First-principles data

When the reaction O-H* + Hf(MeCp)2Me(OMe) → O-Hf(MeCp)2Me* + MeOH (Hf(MeCp)2Me(OMe) = methoxo(methyl)bis(methylcyclopentadienyl)hafnium) on non-crystalline HfO₂ with 6.7 surface OH groups per square nanometer (in-plane cell area 1.19 nm²) is calculated with rev-vdW-DF2//r2SCAN+rVV10 (remark: r2SCAN+rVV10 missed its lab check on barriers; a lower path may exist; one patch of a glass that a learned potential made), the surface reaction barrier starting from the adsorbed state is 0.82 eV and the ETS relative to the separated reactants is -0.49 eV.

We ran ωB97M-V//r2SCAN+rVV10 on an inhibitor layer of pivalic acid (bound by tBuCOOH + OH* → C5H9O2* + H2O) on amorphous SiO2 with 4.1 OH per nm² (1.45 nm² cell) (remark: r2SCAN+rVV10 missed its lab check on layers' densities and losses; one patch of a glass that a learned potential made; the slab has a lower form) and found that its ΔE_rxn per added molecule, 0 → 0.7 nm⁻² is -0.37 eV, its ΔE_rxn per added molecule, 0.7 → 1.4 nm⁻² is -0.26 eV, its ΔE_rxn per added molecule, 1.4 → 2.1 nm⁻² is 0.10 eV, its ΔE_rxn per added molecule, 2.1 → 2.8 nm⁻² is 0.03 eV and its ΔE_rxn per added molecule, 2.8 → 3.4 nm⁻² is 1.06 eV.